Calculated properties

Compound & Case & Functional & Remark & Turning-point distance for a collision energy of 1 eV [Å] & Turning-point distance for a collision energy of 3 eV [Å] & Turning-point distance for a collision energy of 10 eV [Å] & Turning-point distance for a collision energy of 30 eV [Å] & Turning-point distance for a collision energy of 100 eV [Å] \\
\hline
an isolated pair of neutral Zn and Os atoms & lowest electronic state found, head-on collision, by centre-of-mass energy & scalar-relativistic PBE0 & not checked against measurements; lacks spin-orbit coupling, which matters here & 1.990 & 1.852 & 1.622 & 1.378 & 1.105 \\